DFT results

Hg3S2Se in Cm, (010) surface, 6.3 Å film
functional: PBEsol
electron affinity (EA): 4.63 eV

TaWMoS6, neutral S vacancy (next to 1 Ta and 2 W) in a sheet, 27-atom cell
functional: r²SCAN
electron work function: 5.87 eV

cubic Ge<sub>3</sub>N<sub>4</sub> in I-43d
functional: LDA
conduction-band effective mass: 0.25 m0

InAl2GaO6 in R3
functional: PBE+D3(BJ)
remark: doubtful: it includes the strain energy of another functional's geometry
formation enthalpy: -2.40 eV per atom

CoCu4 in C2/m, (100) surface, 7.3 Å film
functional: MEAM (force field)
surface formation energy: 1.44 J/m2

orthorhombic Zn<sub>3</sub>SeS<sub>2</sub> in Imm2
functional: r²SCAN
calculated density: 4.566 g/cc
mean distance to the closest neighbouring atom: 2.349 angstrom
length of lattice vector a: 3.875 angstrom
b-axis lattice constant: 11.63 angstrom
length of lattice vector c: 5.474 angstrom
mean bond length at the Se site for 4-fold coordination: 2.440 angstrom

TaC, (110) film, about 8 Å thick, with Nb for the outermost Ta
functional: PBEsol
electron work function: 3.85 eV

triclinic Li<sub>8</sub>Se<sub>3</sub>SO<sub>16</sub> in P1
functional: SevenNet-0 (machine-learned potential)
isotropic aggregate V<sub>S</sub>: 2.443 km s⁻¹
Debye temperature from elastic constants: 342.8 K

4H-SiC (10-10), H-passivated thin film, t = 8.0 Å
functional: PBE
surface energy referenced to the bulk and molecular H<sub>2</sub>: -0.079 J/m2

orthorhombic Fe<sub>3</sub>Co (010) in Cmmm, 6.0 Å thick
functional: PBE
surface formation energy: 2.35 J/m2

cubic SrZrO<sub>3</sub> in Pm-3m, vanadium atom occupying a Zr lattice site, 1 of 8 replaced
functional: PBE
theoretical widest band gap in the vicinity of the Fermi level: 1.705 eV
theoretical highest occupied to lowest unoccupied eigenvalue gap: 0.000 eV

TaNbMo<sub>2</sub>S<sub>8</sub>, two-dimensional crystal
functional: r²SCAN
remark: doubtful: it includes the strain energy of another functional's geometry
mixing energy relative to isostructural NbMoS<sub>4</sub> and TaMoS<sub>4</sub> sheets: -0.382 meV/atom

hexagonal KNi<sub>2</sub>In<sub>9</sub> in P6/mmm, V<sub>Ni</sub><sup>0</sup>, 24-atom cell, chemical potentials of the pure elements
functional: SevenNet-l3i5 (machine-learned potential)
ΔE<sub>f</sub>: 0.63 eV

Ga2AsCl in Pmn21, (100) surface, 7.9 Å film
functional: PBEsol
geometric slab thickness excluding atomic radii: 6.921 angstrom

orthorhombic ordered Mg<sub>0.25</sub>Zn<sub>0.75</sub>O in Cmc2<sub>1</sub>
functional: r²SCAN
average volume per atom: 11.9 Å³ per atom

cubic BN (110), 19.1 Å thick
functional: r²SCAN
remark: doubtful: it includes the strain energy of another functional's geometry
surface formation energy: 2.97 J/m2